Ru2Cl3Br3 in Amm2, neutral Br-on-Cl antisite (site 1 of 2), 32-atom cell | rVV10 | average outward displacement of the defect's nearest neighbors 0.006 Å | maximum host-atom displacement 0.048 Å